We ran r²SCAN+rVV10 on the reaction Nb-O + NH3 → Nb-NH2 + H-O of one molecule with one Nb-O bond in amorphous phase of Nb2O5 (at one 1.84 Å bond picked for a low transition state, with the attacked Nb bonded to 5 O, and the leaving O to 2 Nb at an angle of 132° to the bond, before the molecule comes) (remark: a learned potential made the glass) and found that its atoms-in-molecules (AIM) charge on the Nb undergoing attack is 2.81 e and its partial charge (Bader) on the leaving O is -1.11 e.